rev-vdW-DF2 gives atomic H on the Ru(0001) surface (the most weakly bound atom of an adsorbed layer of 15.7 H atoms/nm² (9 per cell), with the others left on the surface, most stable site) a largest atomic displacement in the host lattice caused by all the cell's hydrogen atoms together of 0.04 Å and a total host strain energy E$_{strain}$ from all H atoms in the cell of 0.12 eV.
r²SCAN predicts that Ag-doped Σ11 (113)[1$\bar{1}$0] symmetric tilt grain boundary in fcc Cu (preferred segregation site, areal solute density 1/0.85 nm⁻²) has a smallest Ag-Cu spacing around the Ag solute of 2.60 Å, a Q$_{Bader}$(Ag solute) of -0.15 e and a volume of the Voronoi polyhedron around the Ag solute of 13.0 Å3.
r²SCAN gives an O atom (bonded to 3 In and 1 Zn; 3.77 Å from the defect) at interstitial H (charge -1; as a hydroxyl; nearest metals Zn at 2.7 Å, Ga at 2.7 Å, Zn at 2.7 Å, In at 2.8 Å and In at 3.0 Å) in amorphous In-Ga-Zn oxide (In:Ga:Zn = 4:2:3) (remark: such values missed their lab check; a learned potential made the glass; metals trap two of the electrons, and in HSE06 such forms are almost never as stable as charge +1; includes a lasting rearrangement of the glass) a ¹⁷O QCC (C_Q) of 2.13 MHz and an asymmetry parameter of the nuclear quadrupole interaction of 0.42.
ωB97X-D3(BJ) predicts that gaseous ReF2 (name: rhenium difluoride) has a ZPE correction of 0.093 eV.
r²SCAN predicts that a nearest-neighbor C$_\text{O}$–Si$_\text{Zr}$ pair in monoclinic ZrO$_2$ (charge -2, on the O site with 4 Zr at 2.15 to 2.27 Å, atom: Zr with 6 O at 2.13 to 2.27 Å and 1 C at 2.25 Å, 2.3 Å from the defect) has a ground-state partial charge on zirconium from Bader analysis of 2.51 e and a Zr Bader charge variation ΔQ with respect to the perfect lattice of -0.15 e.
r²SCAN-D4//ωB97X-D3(BJ) predicts that gaseous NbF5(PH3) (name: pentafluoro(phosphine)niobium) (remark: not checked against measurements; DFT may falsely share the charge between the ion's pieces) has an adiabatic ionization energy (cation is a weakly bound complex of fragments) of 9.53 eV.
RPBE + transition-state theory with r²SCAN vibrations gives the vacancy left by a missing La atom in the La-terminated (331) surface of C15 Al$_2$La (without reconstruction, thermodynamically most stable termination) (remark: the same calculation in r2SCAN missed its lab check on pure metals' adatoms; this ideal face wouldn't be stable in equilibrium) a log10 D of the defect itself, not weighted by its concentration, in cm²/s at 300 °C along [$\bar{1}$10] of -16.5, a common logarithm of the surface mass-transport product δD (cm³/s) for diffusion along [$\bar{1}$10] in stoichiometric material at 100 °C of -45.1, a common logarithm of the surface mass-transport product δD (cm³/s) for diffusion along [$\bar{1}$10] in stoichiometric material at 300 °C of -32.8 and a common logarithm of the surface mass-transport product δD (cm³/s) for diffusion along [$\bar{1}$10] in stoichiometric material at 400 °C of -29.4.
HSE06 ΔSCF on r²SCAN geometries predicts that an O atom (neighbours Ga at 1.85 Å (which has 4 O), Zn at 1.99 Å (4 O), Zn at 2.06 Å (4 O), Zn at 2.40 Å (4 O); 2.82 Å from the defect) at an O vacancy (charge 0; the missing O was bonded to 2 Ga and 1 Zn; nearest metals Ga at 1.4 Å, Ga at 1.6 Å, Zn at 1.7 Å, Ga at 3.1 Å and Ga at 3.5 Å) in amorphous In-Ga-Zn oxide (In:Ga:Zn = 1:1:4) (remark: not checked against measurements; a learned potential made the glass) has an O 1s chemical shift in binding energy, referenced to the average of all O sites in the defect-free film of 0.00 eV.
scalar-relativistic r²SCAN predicts that an isolated neutral H–Xe atom pair (most stable electronic state found within the spin-unrestricted approach) has a N↑ − N↓ at 0.05 Å separation of 1, a N↑ − N↓ at 0.07 Å separation of 1, a N↑ − N↓ at 0.1 Å separation of 1, a N↑ − N↓ at 0.125 Å separation of 1, a N↑ − N↓ at 0.15 Å separation of 1 and a N↑ − N↓ at 0.2 Å separation of 1.
RPBE + a Boltzmann size-effect model gives Ir$_3$LuB$_2$ [P6/mmm] ((0001) single crystal, transport along [11$\bar{2}$0], fully diffuse surface scattering (p = 0)) (remark: not checked against measurements; its bulk resistivity comes from a calculation that missed its lab check; the phonons aren't converged; the lattice has imaginary phonons at 295 K in one or more functionals) a 295 K resistivity of a 5 nm-thick film of 142 μΩ cm, a 295 K resistivity of a 10 nm-thick film of 129 μΩ cm and a 295 K resistivity of a 20 nm-thick film of 122 μΩ cm.
RPBE//rev-vdW-DF2 gives breakdown of CCHCO already adsorbed on iridium (211) into CHC* and CO* an E$_{TS}$ − E$_{IS}$, with the adsorbed reactant as initial state of 0.35 eV.
r²SCAN+rVV10 gives O$_2$ on the unpassivated, Ti-terminated (111) surface of TiN (coverage 1.08 per nm², reacted: split into 2 × O (on Ti), 1 O-O bond opened) (remark: the slab's magnetism is unchecked; the slab's magnetism is probably much exaggerated) a q$_{Bader}$(adsorbate), summed over its original atoms of -2.53 e, a work function change upon adsorption of 0.01 eV and an absolute net spin population of the adsorbate from Hirshfeld analysis of 0.04 μB.
HSE06-D3//r²SCAN+rVV10 gives acetylacetone (enol) adsorbed on bare wurtzite ZnO(10-10) (coverage 0.75 per nm², reacted: split into C5H7O2 (on Zn) and H (on O), 1 O-H bond opened) (remark: other products may be lower) an E$_{ads}$ for reactive adsorption from the gas phase (negative if exothermic) of -2.33 eV.
RPBE gives the S-decorated Σ3(110) twist GB in bcc-Mo (solute coverage 1.19 atoms/nm²) (remark: the same calculation in r2SCAN missed its lab check) an E$_{seg}$ at the most stable site (reference: most stable site in bulk Mo, negative = bound) of -0.52 eV.
PBE0-D3(BJ) gives the gas-phase reaction MgCp(NiPr2) → MgCp + NiPr2 (remark: not checked against measurements) a BDE_298 of 280.5 kJ mol⁻¹ and an entropy change of the reaction at 298 K and 1 bar of 164 J/(mol K).
LAK on r²SCAN geometries predicts that a Zn atom (neighbours O at 2.02, 2.04, 2.06, 2.18 and 2.19 Å; nearest metal In at 3.01 Å; 2.25 Å from the defect) at interstitial H (charge +1; as a hydroxyl; nearest metals Zn at 2.2 Å, In at 2.6 Å, Ga at 2.7 Å, In at 2.8 Å and Ga at 2.9 Å) in amorphous InGaZnO$_4$ (a-InGaZnO$_4$) (remark: such values missed their lab check; a learned potential made the glass) has a ⁶⁷Zn NQCC (C_Q) of -15.0 MHz and an asymmetry parameter of the nuclear quadrupole interaction of 0.68.
PBEsol + Boltzmann transport with a constant mean free path predicts that BeCu [Pm$\bar{3}$m] (r2SCAN-relaxed structure) (remark: the same calculation in r2SCAN missed its lab check) has a 295 K ordinary Hall coeff. (low field, − for electrons, + for holes) of 0.452 ×10⁻¹⁰ m³/C.
optB88-vdW//rev-vdW-DF2 predicts that the reaction cyclo[CH(SiH)CHCHCHCH]* → (Cp)* + SiH* on Si-terminated IrSi(011) (axes b < a < c) (remark: the same calculation in rev-vdW-DF2 missed its lab check; the saddle has no imaginary mode on a rigid slab) has an E$_{TS}$ − E$_{IS}$, with the adsorbed reactant as initial state of 0.57 eV.
B2GP-PLYP-D3(BJ)//ωB97X-D3(BJ) predicts that the gas-phase dissociative ionization e⁻ + Sn(iPr)(NMe2)2 → Sn(iPr)(NMe2) + NMe2⁺ + 2 e⁻ (remark: not checked against measurements; a ground state's spin is unsure; the ion is taken intact, though it has a lower isomer) has a reaction threshold energy from thermochemistry at 0 K of 9.90 eV.
RPBE on rescaled r²SCAN geometries predicts that cleavage on the (11-20) plane of TaN [P-6m2] (WC-type structure, cut between atomic planes 1.47 Å apart, with Ta and N outermost on both sides) (remark: not checked against measurements) has a relaxed work of separation W$_{sep}$ in the 1×1 surface cell (both surfaces combined) of 5.66 J/m^2, a rigid decohesion energy (sum over both surfaces, no relaxation) of 6.74 J/m^2 and a rigid-block cohesive strength estimated at the separation of maximum traction in r2SCAN of 59.1 GPa.
DD-PBE0 on r²SCAN geometries gives interstitial Mo in amorphous Ta$_2$O$_5$ (lowest-energy site per supercell, averaged over supercells) (remark: not checked against measurements; a learned potential made the glass) a (+6/+5) charge transition level above the VBM of 2.44 eV, a (+5/+4) charge transition level above the VBM of 3.03 eV, a (+4/+3) charge transition level above the VBM of 3.62 eV, a (+3/+2) charge transition level above the VBM of 3.78 eV, a (+2/+1) charge transition level above the VBM of 4.15 eV and a (+1/0) charge transition level above the VBM of 4.53 eV.
PBE0-D3(BJ)//ωB97X-D3(BJ) gives the gas-phase reaction SiCl3(CH2CH2CH3) + Si(OH)(NH2)3 → Si(NH2)3(OSiCl2(CH2CH2CH3)) + HCl (second reactant: a molecular model of a silanol on nitride; surface modeled: silicon nitride) (remark: not checked against measurements; part of the path wasn't followed, so the barrier may be higher) a ΔH‡(298 K) relative to separated reactants on the singlet surface of 33.5 kJ mol⁻¹.
r²SCAN+rVV10//rev-vdW-DF2 predicts that the elementary step Si$_2$H$_6$* → SiH$_3$SiH$_2$* + H* on the Ni-terminated (100) surface of δ-Ni$_2$Si (axes b < a < c) (remark: the same calculation in rev-vdW-DF2 missed its lab check; it probably has a faster way to split) has an E$_{TS}$ − E$_{IS}$, with the adsorbed reactant as initial state of 0.01 eV and an E$_{TS}$ − E(gas-phase reactant) of -3.44 eV.
r²SCAN-D4//ωB97X-D3(BJ) predicts that Cl atom elimination from GaCl$_2$ upon gas-phase electron capture to leave the GaCl⁻ anion (remark: not checked against measurements) has a reaction threshold energy from thermochemistry at 0 K of 1.92 eV.